DFT results

[PBEsol on HSE06 geometries] a-SiO2/(001) β-Ga2O3 heterostructure, mean line of the regular O atoms inside the β-Ga2O3 in a stack (remark: one small model of the interface): site-to-site standard deviation of the initial-state O 1s binding energy shift = 0.36 eV